According to r2SCAN + Boltzmann transport with a constant mean free path, Cu3Pt9B5 (P-62m, No. 189) (r2SCAN structure) (remark: not checked against measurements) has a transverse orbital magnetoresistance Δρ/ρ at Bλ = 100 T nm (averaged over three axes) of 1.7 %, a transverse orbital magnetoresistance Δρ/ρ at Bλ = 1000 T nm (averaged over three axes) of 62 %, an orbital magnetoresistance with field parallel to current (average of three axes, B times mean free path = 100 T nm) of 0.70 % and an orbital magnetoresistance with field parallel to current (average of three axes, B times mean free path = 1000 T nm) of 23 %.